| Formula | Symmetry | System | Functional | Remark | Result |
|---|---|---|---|---|---|
| IrCu6Al | #123 | Au at the Ir position, 1 in 4 | LAK | - | density of electronic states g(E) within roughly 0.4 eV on either side of the Fermi level 0.350 states/eV per atom |
| GeSb2Te4 | #160 | neutral native Ge interstitial, 28-atom cell, from the pure elements | LDA | doubtful: it includes the strain energy of another functional's geometry | ΔE_f 1.38 eV |
| NbCl4 | C2/m | - | LDA | doubtful | m_h* (harmonic average over directions) 7.620 mₑ |
| Cd4Zn4S6TeSe | #42 | - | PET-OMat-S (machine-learned potential) | - | polycrystalline shear modulus in the Voigt-Reuss-Hill approximation 22.21 GPa; E_VRH 58.73 GPa; highest Γ-point phonon frequency of the simulation cell 291.6 cm-1; Cd2Zn2S3Se–Cd2Zn2S3Te mixing energy (Pmm2 endmembers as reference) 0.985 meV/atom |
| beta-SbO2 | - | (110)-oriented surface, 10.1 Å film | LAK | - | work function Φ 5.56 eV |
| ThRh2Si2 | I4/mmm | (100) surface, 8.1 Å film | PBEsol | - | calculated energy band gap 0.00 eV |
| AuCuSn2 | - | (10-10) thin film, about 7 Å thick | r2SCAN | doubtful | density of electronic states g(E) within roughly 0.2 eV on either side of the Fermi level 0.556 states/eV per atom |
| SiGe | #45 | (100)-oriented surface, 10.2 Å film, hydrogen-capped | PBEsol | - | slab thickness between the outermost non-H nuclei 7.956 Å; shortest distance between non-H atoms 2.367 Å |
| Janus PtSSe | - | 2D form, 1 layer | LDA | doubtful | ionization energy 6.53 eV |
| MgSiO3 ilmenite | - | (11-20)-oriented surface, 4.7 Å film | LDA | - | E_vac − E_CBM 3.09 eV |
| GeSiC2 | #122 | - | PBE | - | calculated direct band gap 1.546 eV |
| Li2TaNbO6 | #146 | neutral Nb-on-Li antisite (site 2 of 2), 40-atom cell | PBEsol | doubtful: the moment doesn't fit the electron count, so bands are partly filled on this k-mesh | net spin magnetisation per cell 1.434 μ_B; maximum local spin moment 0.470 μ_B |